{"formula": "ferroelectric LiNbO₃", "sg": "R3c, No. 161", "case": "arsenic-on-lithium substitution", "xc": "HSE06", "remark": "the host's gap is unsure", "(+4/+2) thermodynamic transition level above the valence band edge [eV]": 3.09, "(+4/+2) thermodynamic transition level below the conduction band edge [eV]": 2.14}
{"formula": "amorphous In-Ga-Zn oxide (In:Ga:Zn = 1:3:6)", "case": "Zn atom (bonded to 4 O; 3.10 Å from the defect) at interstitial H (charge -1; as a hydroxyl; nearest metals Zn at 2.5 Å, Zn at 2.6 Å, In at 2.7 Å, Ga at 3.0 Å and Zn at 3.0 Å)", "xc": "r2SCAN", "remark": "not checked against measurements; a learned potential made the glass; it may ionize in a larger cell; metals trap two of the electrons, and in HSE06 such forms are almost never as stable as charge +1; includes a lasting rearrangement of the glass; without the cell's charged background, about 0.2 eV higher per unit of positive charge; with the core hole its sign may differ", "ΔEB(Zn 1s, initial state) with respect to the pristine-film Zn average [eV]": -0.01, "defect-induced initial-state shift in the Zn 1s binding energy of the same atom [eV]": -0.04}
{"formula": "the aqueous oxidation of the Ge-S bond of GeH2(OH)-SGeH3 (a cluster model of GeS2) by Br2", "case": "3 further explicit waters, etchant at 1 mol/L, multistep oxidation", "xc": "ωB97M-V/SMD//B3LYP-D4", "remark": "this method missed its lab check; no saddle was found, so a constrained structure stands in for it; in ωB97M-V/SMD it lies below a neighboring minimum, so is no barrier from that side", "Gibbs free energy of the first transition state (S-Br bond formation) relative to the separated reactants at 25 °C [kJ/mol]": 29.6, "Gibbs energy of the fourth transition state relative to the separated reactants (Br-Br breaks, 25 °C) [kJ/mol]": -21.5}
{"formula": "(1,5-cyclooctadiene)dimethylplatinum adsorbed on bare Cu(111)", "case": "molecular adsorbate, areal density 1.14 nm⁻²", "xc": "vdW-DF2", "remark": "the same calculation in r2SCAN+rVV10 missed its lab check", "adsorption energy, negative when adsorption is favourable [eV]": -0.71}
{"formula": "diamond cubic Si", "case": "aluminum–boron defect pair (Al_Si–B_Si), most stable configuration of each charge state", "xc": "DD-r2SCAN", "remark": "the pair may not be bound", "relaxation volume in charge state -2 with the Fermi level at the valence band maximum [Å^3]": -12.8, "V_rel (q = -2, EF = CBM) [Å^3]": -7.3, "linear strain dependence of the formation energy under in-plane biaxial tension on (001), defect charge -2, Fermi level pinned at the valence band edge [meV/%]": 100, "strain derivative of the defect formation energy for uniaxial stress along [110] (tensile strain positive), charge state -2, EF at the VBM, minimum over defect orientations [meV/%]": 44, "maximum strain derivative of the defect formation energy over orientations, uniaxial tension along [110], charge state -2, Fermi level at the VBM [meV/%]": 50}
{"formula": "the aqueous conversion of [Bi(H2O2)(OH)(H2O)4]²⁺ (distorted pentagonal pyramidal, singlet, ligand bound by 1 OH, protonated at O and coordinated O) to [Bi(HO2)(H2O)7]²⁺ (dodecahedral, singlet, ligand bound by 1 O, protonated at O)", "case": "balanced by liquid water; ligand, in any protonation state: peroxide", "xc": "r2SCAN-D4/SMD//B3LYP-D4 with no outer waters", "remark": "not checked against measurements", "standard Gibbs energy difference (products − reactants) at 25 °C [kJ/mol]": 0.7}
{"formula": "atomic Rh adsorbed on Rh(111) precovered with 4.0 I per nm²", "case": "1.01 nm² cell", "xc": "rev-vdW-DF2", "nearest-neighbour distance from adsorbate Rh to surface Rh [angstrom]": 2.58}
{"formula": "Al", "sg": "Fm-3m", "case": "under a constant hydrostatic tension of 2 GPa, in tension along [111], other stresses relaxed, stress and strain counted from the hydrostatic state", "xc": "PBEsol", "remark": "past the first instability in r2SCAN", "tensile Cauchy stress σ at a strain of 17.5% [GPa]": 8.78, "tensile Cauchy stress σ at a strain of 20% [GPa]": 9.24, "tensile Cauchy stress σ at a strain of 22.5% [GPa]": 9.55, "tensile Cauchy stress σ at a strain of 25% [GPa]": 9.75, "tensile Cauchy stress σ at a strain of 27.5% [GPa]": 9.85, "tensile Cauchy stress σ at a strain of 30% [GPa]": 9.85}
{"formula": "amorphous Ga-Zn mixed oxide with a molar Ga-to-Zn ratio of 1:5", "case": "Ga atom (bonded to 4 O at 1.83 to 1.89 Å) (the lower in coupling of 2 such), no defects, quench #2", "xc": "LAK on r2SCAN geometries", "remark": "such values missed their lab check; a learned potential made the glass; the sign means little, as η is near 1", "gallium-71 quadrupolar coupling C_Q [MHz]": -13.4}
{"formula": "HfO₂:Y (Pca2₁, 6.25% cation-site substitution, 1.56% of O sites vacant for charge balance)", "case": "(001) epitaxial film, -2% biaxial strain, alloy modeled by one Hf₃₀Y₂O₆₃ SQS", "xc": "r2SCAN+rVV10", "volume/cation [Å^3]": 32.59, "mean anion polar displacement (fluorite reference) [angstrom]": 0.284, "σ∥ (mean in-plane stress, tensile positive) [GPa]": -10.0}
{"formula": "ordered Ga₀.₁₂₅Al₀.₈₇₅N", "sg": "Cm, No. 8", "case": "carbon-on-nitrogen substitution, ordered alloy, substitution at a 2a site surrounded by 3 aluminum and 1 gallium atoms, on average 1.91 Å away", "xc": "r2SCAN", "remark": "this charge state isn't settled", "Bader charge of the C atom in charge state +5 [e]": 0.56, "Bader charge of the C atom in charge state +2 [e]": -1.54, "Bader charge of the C atom in charge state +1 [e]": -1.88, "Bader charge of the C atom in charge state -1 [e]": -2.74}
{"formula": "SiO₂ in the amorphous state", "case": "reaction Si-O + H2O → Si-OH + H-O of one molecule with one Si-O bond, representative scissile bond of 1.63 Å, attacked Si center 4-fold coordinated by O, departing O 2-fold by Si with a bond angle of 126°", "xc": "rev-vdW-DF2 on r2SCAN+rVV10 geometries", "remark": "barely checked against measurements; a learned potential made the glass; probably about 0.2 eV too low, to judge by coupled cluster on molecules", "transition-state energy relative to the gas-phase molecule and pristine glass [eV]": 1.31, "reaction barrier measured from the molecule's most stable state beside the bond [eV]": 1.70}
{"formula": "solid Ni(C6H14NO)2 (C6H14NO has SMILES CN(C)C(C)(C)C[O-])", "case": "Pbca molecular crystal, 4 f.u. per primitive cell", "xc": "rev-vdW-DF2", "remark": "this method missed its lab check on differences between like compounds; melting and decomposition are ignored; this method overstates metal-organics' vapor pressures, on average over tenfold; this functional's sublimation energies depend on the pseudopotentials", "decimal logarithm of the saturated vapour pressure in Pa at 25 °C": -5.1, "decimal logarithm of the saturated vapour pressure in Pa at 125 °C": 0.3, "decimal logarithm of the saturated vapour pressure in Pa at 175 °C": 2.1, "decimal logarithm of the saturated vapour pressure in Pa at 225 °C": 3.5, "subl. temp. (VP = 1 mmHg) [K]": 449}
{"formula": "the reaction IrCl(CO)3* + AlI3* → Ir(CO)3* + AlClI3* on Al/Ir-terminated IrAl(110)", "xc": "harmonic transition-state theory on RPBE//rev-vdW-DF2", "remark": "the barrier may be far too high, as the path may not begin at the reactant's lowest pose; only an estimate, as no saddle converged", "log10 k_fwd (s⁻¹ per site, unit coverages) at 200 °C": 4.4, "log10 k_fwd (s⁻¹ per site, unit coverages) at 300 °C": 6.0, "log10 k_fwd (s⁻¹ per site, unit coverages) at 400 °C": 7.1}
{"formula": "gas-phase reaction BaEt2 → BaEt + Et", "xc": "a collision-limit estimate on r2SCAN-D4//PBE0-D3(BJ)", "remark": "not checked against measurements", "log10 of an upper bound on the high-pressure rate constant in s⁻¹ at 200 °C": 0.8, "log10 of an upper bound on the high-pressure rate constant in s⁻¹ at 300 °C": 4.0, "log10 of an upper bound on the high-pressure rate constant in s⁻¹ at 400 °C": 6.3}
{"formula": "RhAl", "sg": "Pm3̄m, No. 221", "case": "Al lattice sites left vacant at random, 12% of Al sites, equivalent to 6.1 per 100 total lattice sites, no thermal vibrations, isotropic average", "xc": "LDA + Kubo-Greenwood on PBEsol geometries", "remark": "not checked against measurements; over 15% unsure, as the sampled cells differ; the extrapolation to zero broadening is over 20% unsure", "residual (zero-temperature) resistivity [micro-ohm cm]": 21.7, "concentration-normalised residual resistivity of the defects [μΩ cm per % of sites]": 3.5}
{"formula": "aqueous substitution reaction between H₃PO₄ and SiF₃(OS(O)₂(OH)) yielding SiF₃(OP(O)(OH)₂) and H₂SO₄", "case": "1 M in pure H2O, no dissociation, no explicit solvent waters", "xc": "LC-ωPBE-D3(BJ)/SMD//B3LYP-D4", "remark": "checked against only a few measurements", "reaction Gibbs energy ΔrG at 25 °C [kJ/mol]": -26.2}
{"formula": "free-standing (101) slab of tetragonal (P42/nmc) HfO₂ with 5 cation layers", "case": "indexed with a = 3.6 Å, b = 3.6 Å, c = 5.2 Å, clean slab biaxially strained by +3%, symmetry fixed", "xc": "r2SCAN+rVV10", "remark": "not checked against measurements; keeps its phase only while its symmetry is held; the k-mesh can miss a band edge", "bulk-referenced electron affinity (average of the two surfaces) [eV]": 2.30}
{"formula": "solid C3H6Cl6Ge3 (SMILES [Cl][Ge]1([Cl])[CH2][Ge]([Cl])([Cl])[CH2][Ge]([Cl])([Cl])[CH2]1)", "case": "hypothetical molecular crystal, P1̄, primitive cell containing 2 f.u., structure prototype: the Si analog", "xc": "PBE0-D4//rev-vdW-DF2", "remark": "the same calculation in rev-vdW-DF2 missed its lab check on differences between like compounds; melting and decomposition are ignored", "decimal logarithm of the saturated vapour pressure in Pa at 25 °C": -3.1, "decimal logarithm of the saturated vapour pressure in Pa at 75 °C": -0.4, "decimal logarithm of the saturated vapour pressure in Pa at 125 °C": 1.7, "decimal logarithm of the saturated vapour pressure in Pa at 175 °C": 3.3, "subl. temp. (VP = 1 mmHg) [K]": 410}
{"formula": "a single Ag adatom on monolayer WSe2", "xc": "PBEsol", "remark": "the same calculation in r2SCAN+rVV10 missed its lab check on metal adatoms", "E_ads (vs. isolated atom, negative = bound) [eV]": -0.694}
{"formula": "CH₃C(C)CHC(CH₃)CHO on Ru(0001)", "xc": "rev-vdW-DF2", "total net Bader charge summed over the adsorbate atoms [e]": -1.06, "change in work function due to adsorption of one adsorbate per 1.02 nm² [eV]": -0.93, "highest adsorbate normal-mode frequency (harmonic approximation) [1/cm]": 3003}
{"formula": "reactant adduct in the vapor-phase protolysis step MoO₂I₂ + N₂H₄ → MoO₂(NH₂NH)I + HI", "case": "spin multiplicity 1", "xc": "ωB97M-V//ωB97X-D3(BJ)", "remark": "not checked against measurements", "ΔH_298 with respect to the isolated reactants [kJ/mol]": -73.1}
{"formula": "amorphous mixed oxide of indium, gallium and zinc in the atomic proportions 10:1:1", "case": "O atom (neighbours In at 2.15 Å (which has 3 O), In at 2.17 Å (5 O), In at 2.19 Å (5 O), In at 2.37 Å (6 O); 2.45 Å from the defect) at an O vacancy (charge 0; the missing O was bonded to 3 In; nearest metals In at 1.5 Å, In at 1.9 Å, In at 2.6 Å, In at 3.0 Å and In at 3.5 Å), spectral broadening 1 eV, measured ZnO peak used as the energy calibration standard", "xc": "LAK with a full core hole on r2SCAN geometries", "remark": "not checked against measurements; a learned potential made the glass", "O K-edge XANES peak height (absolute cross section, peak 1 of 2) [Mb]": 1.04, "oxygen K-edge photoabsorption cross section at peak 2 of 2 [Mb]": 0.61}
{"formula": "polar o-ZrO₂ co-doped on the cation sublattice with Gd (6.25%) and Ta (6.25%)", "case": "zero stress, single Zr₂₈Gd₂Ta₂O₆₄ SQS cell, homogeneous polarization switching with polar and spacer layers interchanged", "xc": "HSE06 on r2SCAN+rVV10 geometries", "remark": "4f levels left out", "calculated VBM–CBM gap (at the transition state) [eV]": 5.4}